Simulation summary

hydroxylated (101) face of α-cristobalite SiO2 with 4.9 OH nm⁻² present as single silanols, band of the O-H stretch of weakly hydrogen-bonded OH bonded to Si (the higher in wavenumber of 2 such; 2 modes per cell) at the reacting site before the step O-H* + SiMe2(NMe2)2 → O-SiMe(NMe2)2* + CH4, 1.6 nm² cell
functional: r2SCAN+rVV10
mean bond distance of the stretching bonds: 0.964 Å
bond-projected interatomic force constant in Cartesian coordinates: 48.9 eV/Å²
H···O hydrogen-bond length: 2.55 Å

otherwise H-saturated Si(110) surface, band of the Si-H stretch of SiH bonded to Ge and two Si (2 modes per cell) at the reacting site after the step Si2H6(g) → Si2H5* + H* (at two bonded surface atoms (bare Si and bare Ge)), 1.3 nm² cell
functional: rev-vdW-DF2
remark: the product may have lower forms
mean bond distance of the stretching bonds: 1.508 Å